Simulation summary

1. CsRbTc₂F₁₂ [R3̄m, No. 166]: PET-MAD-S 1.6 (machine-learned potential) C44 2.94 GPa, highest Γ-point phonon frequency of the simulation cell 646.0 cm⁻¹, ν_VRH 0.329, polycrystalline longitudinal sound velocity 2.726 km s⁻¹, polycrystalline shear wave velocity 1.376 km s⁻¹, θ_D from the mean sound velocity 178.2 K